{"compound": "monoclinic Hg₃IBr₅", "space_group": "Cc", "method": "r2SCAN+rVV10", "bulk modulus B_0 [GPa]": 13}
{"compound": "monoclinic RbAuBr₄", "space_group": "P2₁/c", "method": "r2SCAN+rVV10", "bulk modulus B_0 [GPa]": 14}
{"compound": "trigonal EuMg₂FeH₈", "space_group": "P3̄m1", "method": "r²SCAN", "bulk modulus B_0 [GPa]": 59}
{"compound": "KYBe4N4", "space_group": "P4/mcc", "method": "r2SCAN+rVV10", "bulk modulus B_0 [GPa]": 127}
{"compound": "MgTlBi", "space_group": "P4/nmm", "method": "r2SCAN+rVV10", "bulk modulus B_0 [GPa]": 31}
{"compound": "orthorhombic CsNb₃O₂N₄", "space_group": "Immm", "method": "r2SCAN+rVV10", "bulk modulus B_0 [GPa]": 82}
{"compound": "trigonal BaEuSi₄", "space_group": "P3̄m1", "method": "r²SCAN", "bulk modulus B_0 [GPa]": 59}
{"compound": "WRuB", "space_group": "Cmcm", "method": "r²SCAN", "bulk modulus B_0 [GPa]": 307}
{"compound": "tetragonal Ti₂Ru₄GaAs", "space_group": "P4/mmm", "method": "r²SCAN", "bulk modulus B_0 [GPa]": 242}
{"compound": "trigonal CsLiHg₂Br₆", "space_group": "P3₂", "method": "r2SCAN+rVV10", "bulk modulus B_0 [GPa]": 15}
{"compound": "trigonal CaGaSn", "space_group": "P3m1", "method": "r2SCAN+rVV10", "bulk modulus B_0 [GPa]": 48}
{"compound": "orthorhombic ReOsIr₂", "space_group": "Cmcm", "system": "nonmagnetic calculation", "method": "GGA-PBE", "bulk modulus B_0 [GPa]": 377}
{"compound": "Fe2AsSe3", "space_group": "C2/m", "method": "r2SCAN+rVV10", "bulk modulus B_0 [GPa]": 123}
{"compound": "monoclinic Sr₂InTaO₆", "space_group": "C2/m", "method": "r²SCAN", "bulk modulus B_0 [GPa]": 162}
{"compound": "orthorhombic VCr₂Ge₂", "space_group": "Pbcm", "method": "r²SCAN", "bulk modulus B_0 [GPa]": 82}
{"compound": "orthorhombic Ni₃Al₆Si", "space_group": "Fmm2", "method": "r²SCAN", "bulk modulus B_0 [GPa]": 132}